Calculated properties

## Au4 In3 La1 (space group P4/mmm)
HISS results
electronic density of states near the Fermi level (within about 0.2 eV): 0.389 states/eV per atom

## Ag2 Ga2 Y1 (space group I4/mmm), at 2.5 GPa
HSE06 results
electronic density of states near the Fermi level (within about 0.2 eV): 0.383 states/eV per atom

## Ag1 P1 Pd5 (space group P4/mmm)
revTPSS results
electronic density of states near the Fermi level (within about 0.2 eV): 0.479 states/eV per atom

## Ge2 Ni1 Ru2 (space group I4mm)
LDA results
remark: doubtful: the average over energy may be far from the value at the Fermi level itself, and can even change the other way
electronic density of states near the Fermi level (within about 0.2 eV): 0.919 states/eV per atom